Computed values

When YB4 (P4/mbm) is measured, the formation enthalpy is -261.7 kJ/mol (UB4 type, 298 K, reaction calorimetry with Pt). According to PBE+D2, YB₄ in P4/mbm (remark: doubtful: it includes the strain energy of another functional's geometry) has a formation energy from the elements of -0.57 eV atom⁻¹. According to optB86b-vdW, a (111) slab of W (film thickness ~7 Å) has a work function φ of 4.51 eV.